Compound; Space group; Case; Functional; Result
HfVSe4; -; sheet, +0.5% uniaxial strain along a shortest lattice vector; PET-OMat-S (machine-learned potential); "strain energy 0.173 meV atom⁻¹; uniaxial membrane stress (negative in compression) 0.299 N/m"
TaRuIrCo; Pmmm; -1.5% biaxial strain in the (100) plane; PET-OMat-S (machine-learned potential); "strain energy 6.999 meV atom⁻¹; average in-plane normal stress (+ tensile, − compressive) -5.565 GPa"
Fe2TiO5; Cmc21; +3% uniaxial strain along [100]; PET-OMat-S (machine-learned potential); "strain energy 5.025 meV atom⁻¹; σ_uniaxial (tensile > 0) 4.636 GPa"
TaWS3Se; -; sheet, +2% uniaxial strain in its plane, at right angles to a shortest lattice vector, other dimensions held; PET-OMAD-S (machine-learned potential); "strain energy 3.901 meV atom⁻¹; uniaxial membrane stress (negative in compression) 2.022 N/m"
Pb4SSe2Te; C2/m; +2% uniaxial strain along [010], other dimensions held; GFN1-xTB (tight binding); "strain energy 5.170 meV atom⁻¹; σ_uniaxial (tensile > 0) 3.147 GPa"
Y3AlO6; R3; -1.2% uniaxial strain along [11-20]; PET-MAD-S 1.6 (machine-learned potential); "strain energy 1.169 meV atom⁻¹; σ_uniaxial (tensile > 0) -2.414 GPa"
SiC7; P-43m; +2.4% biaxial strain in the (001) plane, other dimensions held; MEAM (force field); "strain energy 10.33 meV atom⁻¹; average in-plane normal stress (+ tensile, − compressive) 11.10 GPa"
Ga7N4P3; R3m; +3% uniaxial strain along [0001]; DFT-PBEsol; "strain energy 8.808 meV atom⁻¹; σ_uniaxial (tensile > 0) 6.396 GPa"
TaCu; R-3m; +2.25% biaxial strain in the (0001) plane; PET-MAD-S 1.6 (machine-learned potential); "strain energy 13.79 meV atom⁻¹; average in-plane normal stress (+ tensile, − compressive) 4.565 GPa"
Ge2SbScSe5; -; sheet, -2% biaxial strain in its plane; PET-OMAD-S (machine-learned potential); "strain energy 4.927 meV atom⁻¹; mean in-plane 2D stress (positive = tensile) -2.746 N/m"
BaSrTiSnO6; Pmmm; +1.2% biaxial strain in the (100) plane; rigid-ion Morse (force field); "strain energy 3.162 meV atom⁻¹; average in-plane normal stress (+ tensile, − compressive) 3.166 GPa"
ScInN2; P3m1; +3.6% biaxial strain in the (0001) plane; MACE-MPA-0 (machine-learned potential); "strain energy 20.43 meV atom⁻¹; average in-plane normal stress (+ tensile, − compressive) 4.625 GPa"